Simulation summary

formula & symmetry & case & functional & remark & result \\
\hline
orthorhombic Au1 Rb1 S2 Zn1 & Cmme, No. 67 & - & r2SCAN meta-GGA & - & calculated energy band gap 2.25 eV \\
AgZnGaTe3 & Cm & - & r2SCAN+rVV10 & - & mass per unit volume 5.86 g cm⁻³; formation energy ΔE_cp relative to the most competing phases 16 meV atom⁻¹; E_coh 2.91 eV atom⁻¹ \\
tetragonal Cu1 Hg2 In1 Se4 & I-42m, No. 121 & - & r2SCAN+rVV10 & - & ΔH_f -0.39 eV atom⁻¹ \\
baddeleyite-type niobium(V) oxynitride & - & - & G0W0@r2SCAN (with r2SCAN's spin-orbit coupling added) & - & calculated lowest direct energy gap at the G0W0 level including spin–orbit interaction 2.66 eV; calculated difference between the direct and fundamental band gaps (G0W0+SOC) 0.17 eV \\
SnTe2 & P-3m1 & (10-13) surface & r2SCAN+rVV10 & - & surface energy per unit area 0.28 J m-2 \\
spinel zinc indate & Fd-3m, No. 227 & - & r2SCAN0 & - & static ε_r 9.7 \\
monoclinic C3 Nb2 Ti1 & C2/m, No. 12 & - & r2SCAN meta-GGA & - & r2SCAN resistivity of a square wire of width 8 nm at 300 K, including any spin-orbit correction 34.1 micro-ohm cm; r2SCAN Drude scattering time τ of electrons at 300 K, including any SOC correction 6.4 fs; ρ_ph(77 K) from Ziman's formula (r2SCAN, with any SOC correction) 1.98 micro-ohm cm; unscreened free-carrier plasma energy (r2SCAN meta-GGA, any SOC correction included) 5.80 eV; (1/ρ)(dρ/dT) of the phonon-limited resistivity at 300 K in r2SCAN with any SOC correction 0.446 % per K; resistivity anisotropy ρ_max/ρ_min (r2SCAN, with any spin-orbit correction) 1.27 \\
orthorhombic copper(I) tetrathiophosphate (Cu3PS4) & Pmn2_1, No. 31 & - & an optimally tuned hybrid (PBE-based) & - & tuned short-range Fock exchange fraction α 24.3 %; position variance ⟨r²⟩ − ⟨r⟩² of the tuning Wannier function 3.50 Å² \\
Mg3SeS2 & P-3m1 & temperature: 300 & HSE06 hybrid DFT & - & lattice thermal conductivity along the c axis at 300 K (BTE, HSE06) 4.69 W/m-K \\
hexagonal Pr3 Sb5 Ti1 & P6_3/mcm, No. 193 & - & Boltzmann equation in r2SCAN & without scattering by electrons; metallic, and in good metals electrons carry most of the heat; the lattice part leaves out scattering by electrons, so may be too high & charge-carrier thermal conductivity LσT at 300 K calculated with r²SCAN 14.00 W/m-K; lattice thermal conductivity anisotropy ratio κ_max/κ_min at 300 K (BTE, r2SCAN) 1.44; 300 K lattice thermal conductivity (LTC) in the lowest-κ direction from r2SCAN Boltzmann transport calculations 1.56 W/m-K; lattice thermal conductivity (κ_xx + κ_yy + κ_zz)/3 at 300 K in r2SCAN 1.79 W/m-K \\
monoclinic Bi3 In1 O16 Ta4 & P2, No. 3 & - & HSE06 hybrid DFT & - & magnetic moment per atom 0.00 μB/atom \\
rhombohedral Nb2 O11 P2 Ra1 & R-3c, No. 167 & - & HSE06 hybrid DFT & - & magnetic moment per atom 0.00 μB/atom \\